Simulation summary

optB88-vdW//rev-vdW-DF2 gives acac-covered IrAl(110) with Al/Ir termination (1.79 nm² cell, acac: acetylacetonate) (remark: not checked against measurements) an average formation energy ΔE_form per adsorbed species at 3.9 adsorbates/nm², with gaseous CH₄, H₂O and H₂ as references of 4.28 eV and an average formation energy ΔE_form per adsorbed species at 4.5 adsorbates/nm², with gaseous CH₄, H₂O and H₂ as references of 4.56 eV.